First-principles data

crystal & symmetry & case & functional & remark & result \\
\hline
In2SbAs & P-4m2 & - & DFT-PBEsol & - & lowest ω_opt(Γ) (< 0 if imaginary) 41.11 cm-1 \\
wurtzite CdS & P6_3mc & +1% [11-20] uniaxial strain & DFT-PBEsol & - & lowest ω_opt(Γ) (< 0 if imaginary) 41.71 cm-1 \\
FeSe & - & two-dimensional crystal, biaxial in-plane strain ε = -0.8% & DFT-PBEsol & doubtful & lowest ω_opt(Γ) (< 0 if imaginary) 145.2 cm-1 \\
wurtzite GaAs & P6_3mc & biaxial ε_∥ = -1.5%, (0001) plane & DFT-PBE & - & lowest ω_opt(Γ) (< 0 if imaginary) 57.57 cm-1 \\
GeSi3 & Imm2 & - & DFT-PBEsol & - & lowest ω_opt(Γ) (< 0 if imaginary) 70.74 cm-1 \\
Al3PAsSb & P3m1 & +2% uniaxial deformation along [11-20], cell otherwise fixed & DFT-PBE & - & lowest ω_opt(Γ) (< 0 if imaginary) 55.18 cm-1 \\
Ga2MgGeN4 & I-4 & biaxially strained by +3% in the (110) plane, cell otherwise fixed & DFT-PBEsol & - & lowest ω_opt(Γ) (< 0 if imaginary) 192.6 cm-1; mean electronic dielectric constant ε_∞ 6.026 \\
KCuPbN2 & P-4m2 & - & PET-MAD-S 1.6 (machine-learned potential) & - & lowest ω_opt(Γ) (< 0 if imaginary) -30.15 cm-1 \\
Ag2Se & Fm-3m & +2.4% biaxial strain in the (001) plane, other dimensions held & DFT-PBE & - & lowest ω_opt(Γ) (< 0 if imaginary) -43.26 cm-1 \\
CdI2-type PtSe2 & - & biaxial ε_∥ = +3%, (0001) plane & DFT (LDA) & - & lowest ω_opt(Γ) (< 0 if imaginary) 160.4 cm-1 \\
rutile TiO2 & P4_2/mnm & biaxial ε_∥ = +0.5%, (001) plane & DFT (LDA) & - & lowest ω_opt(Γ) (< 0 if imaginary) 92.93 cm-1 \\
Au4NF & P-43m & - & DFT-PBEsol & - & lowest ω_opt(Γ) (< 0 if imaginary) 12.47 cm-1 \\
CdKSb & P4/nmm & biaxial ε_∥ = +3%, (001) plane & DFT-r2SCAN & - & lowest ω_opt(Γ) (< 0 if imaginary) 39.19 cm-1 \\
TiHfSi4 & F222 & - & PET-OMat-S (machine-learned potential) & - & lowest ω_opt(Γ) (< 0 if imaginary) 152.8 cm-1 \\
Cd2Zn2O3S & P4/mmm & - & MACE-MPA-0 (machine-learned potential) & - & lowest ω_opt(Γ) (< 0 if imaginary) -154.6 cm-1 \\
B5Sb3As2 & Imm2 & - & PET-OMat-S (machine-learned potential) & - & lowest ω_opt(Γ) (< 0 if imaginary) 103.0 cm-1 \\
SnBaO2S & P4/mmm & - & SevenNet-0 (machine-learned potential) & - & lowest ω_opt(Γ) (< 0 if imaginary) -109.3 cm-1 \\
Nb4HfC2N3 & R3m & - & PET-OMat-S (machine-learned potential) & - & lowest ω_opt(Γ) (< 0 if imaginary) 81.80 cm-1 \\
Pb2TiNbSe6 & P-3m1 & - & DFT-PBE & - & lowest ω_opt(Γ) (< 0 if imaginary) -83.80 cm-1 \\
Hf2CaBaO6 & P4/mmm & - & MACE-MPA-0 (machine-learned potential) & - & lowest ω_opt(Γ) (< 0 if imaginary) -132.1 cm-1 \\
RbCsCl2 & P-3m1 & biaxial ε_∥ = +1%, (0001) plane & DFT-PBEsol & - & lowest ω_opt(Γ) (< 0 if imaginary) 45.13 cm-1; mean electronic dielectric constant ε_∞ 2.451 \\
InAlSb2 & P3m1 & - & DFT-PBEsol & - & lowest ω_opt(Γ) (< 0 if imaginary) 34.92 cm-1 \\
HfCo2Si2 & I4/mmm & +2.4% [001] uniaxial strain & PET-OMAD-S (machine-learned potential) & - & lowest ω_opt(Γ) (< 0 if imaginary) 134.9 cm-1 \\
Zn2HgCdS4 & P3m1 & - & Stillinger-Weber (force field) & - & lowest ω_opt(Γ) (< 0 if imaginary) 52.89 cm-1 \\
cubic TiSrO3 & Pm-3m & +2% [110] uniaxial strain & DFT-PBEsol & - & lowest ω_opt(Γ) (< 0 if imaginary) -139.4 cm-1 \\
ThSi & P6_3/mmc & +1.5% [0001] uniaxial strain & DFT-r2SCAN & - & lowest ω_opt(Γ) (< 0 if imaginary) 66.80 cm-1 \\
AlScN2 & P3m1 & - & DFT-PBEsol & - & lowest ω_opt(Γ) (< 0 if imaginary) 207.4 cm-1; mean electronic dielectric constant ε_∞ 5.936; direction-averaged n(0) 2.436; birefringence Δn (n_e − n_o) -0.002 \\
CuY2TlS4 & Cmcm & - & PET-MAD-S 1.6 (machine-learned potential) & - & lowest ω_opt(Γ) (< 0 if imaginary) 32.70 cm-1 \\
AlSc2Y2N5 & Cm & - & PET-OMat-S (machine-learned potential) & - & lowest ω_opt(Γ) (< 0 if imaginary) -245.4 cm-1 \\
GeC & - & two-dimensional crystal, -0.8% uniaxial strain along the shortest lattice vector & GFN1-xTB (tight binding) & - & lowest ω_opt(Γ) (< 0 if imaginary) 217.5 cm-1 \\
1H-AlCaSi & P-6m2 & biaxially strained by +1.5% in the (0001) plane, cell otherwise fixed & MACE-MPA-0 (machine-learned potential) & - & lowest ω_opt(Γ) (< 0 if imaginary) 88.87 cm-1 \\
NbTaN2 & P3m1 & - & MACE-MPA-0 (machine-learned potential) & - & lowest ω_opt(Γ) (< 0 if imaginary) 94.01 cm-1 \\